DFT results

Compound & Symmetry & Method & Ce³⁺ Stokes shift [eV] \\
\hline
yttrium aluminum bromide YAlBr6 & #2 & r²SCAN+U ΔSCF & 0.61 \\
orthorhombic LaLuO3 & - & r²SCAN+U ΔSCF & 0.49 \\